{"formula": "a-InGaZnO4 (6.9 OH/nm²)", "case": "Ru atom (in a molecule with no bond to the surface; bonded to 10 C) of intact adsorbed Ru(EtCp)2, 0.86 nm⁻² coverage", "xc": "r2SCAN on r2SCAN+rVV10 geometries", "remark": "one small patch, and a learned potential made the glass; the surface is metastable, as it has a lower form", "initial-state Bader charge of Ru (no core hole) [e]": 0.56, "Bader charge of Ru with the core hole (hole charge included) [e]": 0.35, "core-hole-induced increase in the adsorbate's Bader electron count (overestimates CT)": 0.09}